compound & symmetry & theory & calculated E$_{g}$ (freestanding monolayer) [eV] \\
\hline
CoThI (cobalt thorium iodide) & P-3m1, no. 164 & r²SCAN+rVV10 & 0.00 \\